First-principles data

## gas-phase dissociative electron attachment e⁻ + SiMeF → SiMe⁻ + F
r2SCAN-D4//ωB97X-D3(BJ) results
remark: not checked against measurements
minimum energy thermochemically required for the reaction at 0 K: 5.21 eV

## the gas-phase dissociative ionization e⁻ + RuCpEt(CO)2 → RuEt(CO)2 + Cp⁺ + 2 e⁻
r2SCAN-D4//ωB97X-D3(BJ) results
remark: not checked against measurements
minimum energy thermochemically required for the reaction at 0 K: 11.82 eV

## TiN (100), bare, reaction RuCp2 → C10H9Ru* + H* (by C-H scission, with the H going to the surface's N; RuCp2 = bis(cyclopentadienyl)ruthenium) at a full inhibitor layer of trimethoxy(propyl)silane (bound by Si(nPr)(OMe)3 → SiC5H13O2* + CH3O*; 1.7 per nm²), less one molecule per cell,, 1.78 nm² cell, gas at 10 Pa
transition-state theory on rev-vdW-DF2//r2SCAN+rVV10 results
remark: not checked against measurements; the product can fall back, so it assumes a further step that takes 1 s; with estimated vibrations
log₁₀ of the net reaction rate per surface site (s⁻¹) at 150 °C, side reactions ignored: -13.0
log₁₀ of the net reaction rate per surface site (s⁻¹) at 250 °C, side reactions ignored: -12.9
log₁₀ of the net reaction rate per surface site (s⁻¹) at 350 °C, side reactions ignored: -12.7

## α-quartz SiO2 in P3_221, no. 154, pair made of a substitutional F impurity at the O site and F in an interstitial position (F_O–F_i), charge -1, spin 1/2, about C1 symmetry, nucleus: Si with 3 O at 1.63 to 1.65 Å, with the most spin
DD-PBE0 on HSE06 geometries results
remark: this charge is never the stable one; the isotropic part lacks core polarization
²⁹Si Fermi contact term: -1276 MHz
²⁹Si anisotropic hyperfine parameter b (with A∥ = a + 2b): -56.2 MHz